Calculated properties

DFT-PBEsol gives orthorhombic ordered Ba₀.₅Sr₀.₅ZnOS (space group Amm2) (-1.5% biaxial strain in the (001) plane) a calculated bandgap energy of 2.21 eV.

Stillinger-Weber (force field) gives Cd3Zn2S5 (space group R3m) (-1% uniaxial strain along [11-20]) an E_strained − E_unstrained of 0.838 meV/atom and a longitudinal stress in uniaxial tension (+) or compression (−) of -1.147 GPa.

DFT-PBEsol predicts that spinel CdAl2O4 (space group Fd-3m) (+1.6% uniaxial strain along [001], other dimensions held) has a frequency of the lowest Γ-point optical mode (negative values denote imaginary frequencies) of 133.8 cm^-1, a relative permittivity εr (electronic contribution, averaged over directions) of 3.781, an orientationally averaged refractive index in the long-wavelength limit of 1.945 and a signed birefringence (nε − nω) of 0.007.

BLYP gives hexagonal Ni₂In (at 12 GPa) (remark: doubtful: the average over energy may be far from the value at the Fermi level itself, and can even change the other way) a density of electronic states g(E) within roughly 0.2 eV on either side of the Fermi level of 0.586 states/eV per atom.

DFT-PBE predicts that triclinic ordered PtS₀.₅Se₁.₅ (space group P1̄) (remark: doubtful: it includes the strain energy of another functional's geometry) has an energy relative to the P21/m ordering of 1.843 meV/atom.

DFT-r2SCAN predicts that monoclinic ordered Sn₀.₅Ge₀.₂₅Si₀.₂₅ (space group P2₁/m) (remark: without LO-TO splitting) has a highest optical phonon frequency at Γ of 371 cm^-1.

DFT-PBEsol gives triclinic B₄N₂AsP (space group P1) (+1% uniaxial strain along [001]) a length of lattice vector a of 3.269 Å, a unit cell dimension b of 5.099 Å, a c of 5.562 Å, a crystal density of 3.624 g/cc, a mean nearest-neighbor separation of 1.621 Å and a minimum first-shell distance around P of 1.892 Å.

DFT-PBEsol predicts that monoclinic ordered Sn₀.₂₅Si₀.₂₅Ge₀.₅ (space group Cm) (-3% biaxial strain in the (100) plane, other dimensions held) has a mean nearest-neighbor separation of 2.436 Å, a minimum first-shell distance around Sn of 2.532 Å and a largest Sn–ligand distance in the first coordination shell of 2.610 Å.

PET-OMat-S (machine-learned potential) gives tetragonal ordered Hf₀.₅Zr₁.₅Au₃In₃ (space group I4̄2m) (-2.4% biaxial strain in the (001) plane, other dimensions held) an E_strained − E_unstrained of 17.18 meV/atom and an average of the two in-plane principal stresses (tension taken as positive) of -6.015 GPa.

AM05 predicts that Ti2N2O (space group Cmc21) (+0.75% biaxial strain in the (010) plane) (remark: doubtful: the k-points may have missed a band edge, or a crossing of bands) has an effective mass of electrons of 0.95 m0.

DFT (LDA) gives monoclinic Pb₃SnO₄ (space group Pm) (+2% biaxial strain in the (001) plane, other dimensions held) a calculated bandgap energy of 1.36 eV.

PET-OMAD-S (machine-learned potential) predicts that monoclinic LiAsSe₂ (space group C2/m) has a bulk modulus B0 of 28 GPa.